Computed values

Compound & Space group & Case & Functional & Remark & Result \\
\hline
trigonal RhCoNiAl3 & P3m1, No. 156 & (11-20) surface, film thickness 6.1 Å & optB88-vdW & - & density of states within about 0.2 eV of the Fermi level 0.537 states/eV per atom; largest spin moment on one atom 0.001 μB \\
hexagonal Mn2IrN & P-6m2, No. 187 & (11-20) surface, film thickness 4.0 Å & DFT (PBEsol) & doubtful: the cell isn't fully relaxed & density of states within about 0.2 eV of the Fermi level 1.084 states/eV per atom; spin polarisation near the Fermi level -8.32 %; largest spin moment on one atom 2.620 μB \\
Sc6Zr2Ag & - & (10-10) film, about 15 Å thick (on the ordered crystal's own axes) & BEEF-vdW & - & density of states within about 0.2 eV of the Fermi level 1.465 states/eV per atom \\
tetragonal TiV2 & I4/mmm, No. 139 & (110) surface, film thickness 6.4 Å & BEEF-vdW & - & density of states within about 0.2 eV of the Fermi level 1.826 states/eV per atom \\
hexagonal SrAs & P-6m2, No. 187 & (11-20) surface, film thickness 7.2 Å & optB88-vdW & doubtful & density of states within about 0.2 eV of the Fermi level 0.544 states/eV per atom \\
orthorhombic TiV5W6 & Immm, No. 71 & (001) surface, film thickness 13.0 Å & DFT (r2SCAN) & - & density of states within about 0.2 eV of the Fermi level 0.982 states/eV per atom \\
rhombohedral Pt2PdSi4 & R-3m, No. 166 & - & HISS & - & density of states within about 0.2 eV of the Fermi level 0.242 states/eV per atom \\
Ti5NbZn6 & Immm & (001) surface, 17.8 Å film & DFT (r2SCAN) & - & density of states within about 0.2 eV of the Fermi level 0.595 states/eV per atom; spin polarisation near the Fermi level 1.12 %; largest spin moment on one atom 1.322 μB \\
tetragonal Zr2Ta3C5 & I4/mmm, No. 139 & (001) surface, film thickness 11.3 Å & TASK & - & density of states within about 0.2 eV of the Fermi level 0.263 states/eV per atom \\
orthorhombic HfPdSi2 & Pmc21, No. 26 & (010) surface, film thickness 13.9 Å & hybrid DFT (HSE06) & - & density of states within about 0.2 eV of the Fermi level 0.419 states/eV per atom \\
WCo & P63/mmc & (10-10) surface, 8.3 Å film & DFT (r2SCAN) & - & density of states within about 0.2 eV of the Fermi level 0.972 states/eV per atom \\
tetragonal Rh3Pt & I4/mmm, No. 139 & (100) surface, film thickness 7.6 Å & DFT (r2SCAN) & - & density of states within about 0.2 eV of the Fermi level 1.715 states/eV per atom \\
Hf2Co2Zn & - & slab model of the (010) surface, approximately 10 Å thick, indexed in the ordered unit cell, with Ni on the outermost Co sites & DFT (PBEsol) & - & density of states within about 0.2 eV of the Fermi level 0.787 states/eV per atom \\
AlCu & - & slab model of the (010) surface, approximately 8 Å thick, indexed in the ordered unit cell, with Ti on the outermost Al sites & DFT (r2SCAN) & - & density of states within about 0.2 eV of the Fermi level 0.764 states/eV per atom \\
orthorhombic NiGe & - & - & DFT-LDA & - & density of states within about 0.2 eV of the Fermi level 0.296 states/eV per atom \\
tetragonal Zr5Mo & P4/mmm, No. 123 & (101) surface, film thickness 12.7 Å & hybrid DFT (HSE06) & doubtful: the cells may differ in a second way, such as a distortion that only some of them made, so their differences needn't come from the stated change & density of states within about 0.2 eV of the Fermi level 0.862 states/eV per atom \\